First-principles data

Ni2NbTiSi4 (space group P2/m, monoclinic) was studied in PBEsol, where its density of states within about 0.2 eV of the Fermi energy equals 0.549 states/eV per atom.

Within PBEsol, MnNbZr (space group Imma, orthorhombic) is found to have a density of states within about 0.2 eV of the Fermi energy of 0.870 states/eV per atom, a spin polarisation near the Fermi level of 6.89 % and a largest local spin magnetic moment μ_spin of 0.249 μ_B.